Calculated properties

Crystal & Space group & Case & Theory & Remark & Result & observed \\
\hline
GaBAl2As2Sb2 & Cm & (010) surface, 4.0 Å film & DFT-PBEsol & - & E_vac − E_CBM 4.0 eV & - \\
hafnium(IV) carbide & - & slab model of the (001) surface, ~12 Å thick, outermost Hf replaced by Ti & DFT-PBEsol & - & D(E) averaged from about 0.2 eV below to about 0.2 eV above EF 0.183 states/eV per atom & - \\
zinc-blende aluminium nitride (110) & - & d_slab = 6.2 Å & HSE06@PBE & - & calculated bandgap 3.8 eV & bulk AlN (zincblende, F-43m): band gap = 5.4 eV (298 K) \\
beta-gallia & - & - & RPBE+D3 & - & calculated smallest valence-to-conduction band gap at the same k-point 2.679 eV & smallest direct gap = 4.9 eV (β, ARPES) \\
rock-salt hafnium(III) nitride (110) & - & d_slab = 12.7 Å & DFT-PBE & - & D(E) averaged from about 0.2 eV below to about 0.2 eV above EF 0.431 states/eV per atom & - \\
zinc-blende gallium monoarsenide & F-43m & Li_i^{×}, supercell of 32 atoms & DFT (r2SCAN) & - & calculated widest band gap in the vicinity of the Fermi level 0.938 eV; calculated electronic gap between occupied and empty levels 0.000 eV & undoped GaAs (cubic, F-43m): band gap = 1.4 eV (298 K) \\
Mg2TiGeO6 & R3 & Cu_i^{×}, supercell of 40 atoms & DFT-PBEsol & doubtful & total magnetization of the cell 0.337 Bohr magnetons; largest on-site spin moment 0.121 Bohr magnetons & - \\
YGaSe3 & P3m1 & sheet, 1 layer & PBE+D3(BJ) & - & average nearest-neighbor distance ⟨dNN⟩ 2.532 Å; thickness d from the bottommost to the topmost atom 6.615 Å; cell length a 4.003 Å & - \\
Ba4HfSnPb2O12 & I4/mmm & - & DFT-PBEsol & doubtful: the cell and its end members may not have kept one structure & mixing enthalpy with respect to P4/mmm Ba2HfPbO6 and P4/mmm Ba2SnPbO6 -8.026 meV atom⁻¹ & - \\
C54 TiGe2 & Fddd & (001) surface, 10.9 Å film & DFT-PBE & doubtful: it includes the strain energy of another functional's geometry & specific surface energy 1.4 J m⁻² & - \\
willemite-II trisilicon tetranitride & I-43d & Si_N^{×}, supercell of 28 atoms & DFT-PBE & - & avg. 1NN radial relaxation around the defect (+ outward, − inward) 0.325 Å; maximum displacement of a host atom from its unrelaxed position 0.325 Å & - \\
W2S3Se & Pm & - & r2SCAN+rVV10 & doubtful: it includes the strain energy of another functional's geometry & enthalpy of formation -0.9 eV atom⁻¹ & - \\
Li2Sb2Se3S & P1 & - & PET-OMat-S (machine-learned potential) & - & enthalpy of formation -0.6 eV atom⁻¹ & - \\
Ta4NbC5 (tantalum niobium carbide) & C2/m & (100)-oriented surface, d_slab = 13.7 Å & DFT-PBE & - & D(E) averaged from about 0.2 eV below to about 0.2 eV above EF 0.286 states/eV per atom & - \\
ScYN2 & P4/mmm & (110) surface, 7.1 Å film & DFT-PBE & - & ionisation energy 3.1 eV & - \\
Si7C4Ge3 & R3m & - & PBE+D3(BJ) & doubtful: it includes the strain energy of another functional's geometry & enthalpy of formation 0.3 eV atom⁻¹ & - \\
GaAl7 intermetallic & Cmmm & Va_Ga^{×}, Ga-rich environment, 32 atoms per supercell & DFT-PBE & doubtful: it includes the strain energy of another functional's geometry & formation energy 0.4 eV & - \\
SnSiO4 & P-421m & (100) surface, 6.7 Å film & DFT (LDA) & - & specific surface energy 1.4 J m⁻² & - \\
SnSi4C3Ge2 & Cm & - & GFN1-xTB (tight binding) & - & D(E) averaged from about 0.4 eV below to about 0.4 eV above EF 0.126 states/eV per atom & - \\
SnCN2H5I2Br & Pm & - & PET-MAD-S 1.6 (machine-learned potential) & - & maximum phonon frequency at Γ (simulation cell) 3567 cm^-1 & - \\
vanadium(IV) fluoride & - & nanosheet & hybrid DFT (HSE06) & - & E_vac − E_CBM 6.4 eV & - \\
AgCu4Al5 & Cm & - & DFT-PBEsol & - & cell length a 12.19 Å; b lattice parameter 4.098 Å; unit-cell parameter c 6.951 Å & - \\
rutile-type osmium(IV) oxide (001) & - & d_slab = 11.2 Å & DFT-PBEsol & - & specific surface energy 2.3 J m⁻² & - \\
Ti3VC2N2 & C2/m & - & DFT-PBE & - & volume 10 Å3/atom & - \\